Calculated properties

GAM predicts that TiSi3C4 (space group P3m1, no. 156) has an average electron effective mass of 0.83 mₑ.